Computed values

PET-OMat-S (machine-learned potential) run on Ni-Cu-In compound Ni3Cu3In2 (R-3m) finished: elastic constant C11 = 202.7 GPa, elastic constant C12 = 109.5 GPa, elastic constant C13 = 93.00 GPa, elastic constant C33 = 207.4 GPa, elastic constant C44 = 22.81 GPa
DFT-LDA run on MoSeTe, two-dimensional (2D) nanosheet (remark: doubtful) finished: electron affinity = 4.36 eV
EAM (force field) run on Ag-W compound AgW (Pm-3m) finished: volume = 16.5 Å³/atom
PET-MAD-S 1.6 (machine-learned potential) run on GaInPSb (R3m), -0.8% [0001] uniaxial strain finished: volume = 27.0 Å³/atom
r2SCAN meta-GGA run on indium aluminum phosphide In3AlP4 (P-43m), under biaxial strain of -1.2% in the (001) plane finished: lowest optical phonon at the zone centre (negative if imaginary) = 68.79 cm⁻¹, mean electronic relative permittivity = 8.861
DFT (PBE) run on Ti-Ta-Ni compound TiTaNi4 (F-43m) finished: energy of formation = -0.30 eV/atom
DFT (PBE) run on TaSiCSn (Pmm2), at 5 GPa finished: lattice constant a = 2.962 Å, lattice constant b = 3.029 Å, lattice constant c = 7.314 Å, density = 8.600 g/cm³, mean distance to the nearest neighbour = 2.129 Å, shortest distance from Ta to its first shell of neighbours = 2.676 Å
MACE-MPA-0 (machine-learned potential) run on Al3GaSb2As2 (Fmm2) finished: volume = 26.5 Å³/atom